DFT results

r2SCAN+rVV10 gives the TiGe2O6 (100) surface [C2/c, #15] a surface energy σ of 0.81 J/m².